First-principles data

wurtzite Si0.5Ge0.5 in P6_3mc (under biaxial strain of -1.2% in the (0001) plane) was studied in PET-OMat-S (machine-learned potential), where its energy relative to the unstrained cell equals 3.707 meV/atom and its mean in-plane stress, positive in tension equals -2.298 GPa. Within PBEsol, Al5As4In2P3 in R3m (under biaxial strain of +0.5% in the (0001) plane) (remark: doubtful) is found to have a mean electronic relative permittivity of 9.883 and a long-wavelength refractive index (mean over directions) of 3.144. Within r²SCAN-L, Ca2Cu4Se3S in Cm is found to have a hole mass (harmonic mean over directions) of 0.384 m_e. AgNb8 in I4/mmm (under biaxial strain of +1% in the (001) plane) was studied in PET-OMat-S (machine-learned potential), where its energy relative to the unstrained cell equals 2.177 meV/atom and its mean in-plane stress, positive in tension equals 1.882 GPa.